Computed values

According to r2SCAN+rVV10, (NO)(SO₃Cl) [P2₁/c] has an electron DOS effective mass of 21 m_e, a Nc at 300 K of 2.4e+21 per cm³, an energy separation to the next conduction band of 0.00 eV, an effective mass of a hole (m*h) of 11 m_e, a valence band DOS mass of 17 m_e and a valence band effective density of states Nv at 300 K of 1.8e+21 per cm³.

At the r²SCAN level, Ta₄Mo₃ [C2/m] shows a volume-normalised absorption cross-section of a small spherical particle in water over 400–700 nm of 11 μm²/μm³ and a volume-normalised absorption cross-section of a small spherical particle in water over 700–1350 nm of 4.5 μm²/μm³.

At the r2SCAN+U level, ZnVMoO₄ [C2/c] shows an average partial charge on zinc by Bader partitioning of 1.34 e, an average partial charge on vanadium by Bader partitioning of 1.93 e, an average partial charge on molybdenum by Bader partitioning of 1.92 e and an average partial charge on oxygen by Bader partitioning of -1.30 e.

At the r²SCAN level, Hf3Nb2B6 [Cmmm] shows a N(EF) with SOC of 0.25 per eV per atom and an atomisation energy per atom including spin-orbit effects of 7.06 eV per atom.

According to r2SCAN+rVV10, C₄H₆CdO₂S₄ [C2/c] has a ΔE_hull of 229 meV atom⁻¹, a cohesion energy of 4.05 eV per atom and a density of 2.47 g cm⁻³.

Measurements on MoO3 (Pnma) find a band gap of 2.9 eV. According to r²SCAN, MoO₃ [Pc] has a r²SCAN energy gap without spin-orbit interaction of 1.46 eV.

According to r2SCAN+rVV10, Rb₃Pb₂Br₂Cl₅ [I4/mmm] has an electron DOS effective mass of 0.97 m_e, a Nc at 300 K of 2.4e+19 per cm³, an energy separation to the next conduction band of 0.00 eV, an effective mass of a hole (m*h) of 0.40 m_e, a valence band DOS mass of 0.85 m_e and a valence band effective density of states Nv at 300 K of 2e+19 per cm³.

At the r²SCAN level, Na₁₆Ba₆N [Im-3m] shows an average volume per atom of 42 Å^3/atom.

According to r²SCAN, Mg2Ir2P [P4/mbm] has an average volume of magnesium atoms by Bader partitioning of 5.8 Å^3, an average volume of iridium atoms by Bader partitioning of 25.6 Å^3 and an average volume of phosphorus atoms by Bader partitioning of 17.2 Å^3.

At the r²SCAN level, CaZnSi [P6₃/mmc] shows an average volume of calcium atoms by Bader partitioning of 14.5 Å^3, an average volume of zinc atoms by Bader partitioning of 20.6 Å^3 and an average volume of silicon atoms by Bader partitioning of 28.8 Å^3.

According to r2SCAN+rVV10, K₃Cu₃Nb₂S₈ [C2/c] has a band gap pressure coefficient of -34.5 meV/GPa, a calculated dE_g/d ln V of 0.59 eV, a calculated derivative of the smallest direct gap with respect to ln V of 0.20 eV and a modulus of hydrostatic compression of 17.2 GPa.

According to r2SCAN+rVV10, C₁₄H₂₀O₅ [P2₁] has a ΔE_hull of 173 meV atom⁻¹, a cohesion energy of 4.65 eV per atom and a density of 1.44 g cm⁻³.

According to r2SCAN+rVV10, LaCeN₂I [P2₁/m] has a Ce–N nearest-neighbor distance of 2.16 angstrom, a La–N nearest-neighbor distance of 2.39 angstrom and a La–I nearest-neighbor distance of 3.49 angstrom.

At the r²SCAN level, KPF₆ [R-3] shows an effective mass of conduction electrons within the a–b plane of 0.61 m_e and a c-axis electron effective mass of 0.62 m_e.

According to r2SCAN+rVV10, CaY₅Te₆ [C2/m] has a reflectance (λ = 450 nm) of 12 %, a reflectance (λ = 550 nm) of 13 %, a reflectance (λ = 633 nm) of 31 % and a reflectance (λ = 650 nm) of 35 %.

According to r²SCAN, FePd6Pt5 [Immm] has an unsigned on-site spin magnetic moment (Fe, w/ SOC) of 3.58 Bohr magnetons, an unsigned on-site spin magnetic moment (Pd, w/ SOC) of 0.26 Bohr magnetons and a net spin moment with SOC of 6.05 μB per formula unit.

At the r²SCAN level, Sc₂Zr₅In [Amm2] shows a ρλ along the worst axis of 23.8 ×10⁻¹⁶ Ω m².

According to r²SCAN, CaIrCuGe2 [I-4m2] has a calculated band gap in the presence of spin-orbit coupling of 0.00 eV.

At the r²SCAN level, Ba₆PdAu [R-3] shows a logarithmic volume derivative of the magnetic moment of -0.10 and a modulus of hydrostatic compression of 13.0 GPa.

At the r²SCAN level, Lu₄Os₇Ge₆ [Im-3m] shows a saturation magnetisation μ_0M_s of 0.062 T and a Fermi-level spin polarization of -13 %.

At the r²SCAN level, AgAu₆Al₂ [Amm2] shows an incompressibility of 97 GPa.

At the r²SCAN level, AgTi₆S₁₂ [C2/m] shows a C44 of 46.8 GPa, a C55 of 25.3 GPa, a C66 of 15.7 GPa, a C15 of -7.3 GPa, a C25 of -7.4 GPa and a C35 of -35.5 GPa.

At the r²SCAN level, LiYPtGe [F-43m] shows an E(VB) − E(VB−1) of 0.25 eV.

At the r2SCAN+rVV10 level, Pd₅SnSe₂ [I4/mmm] shows an incompressibility of 62 GPa.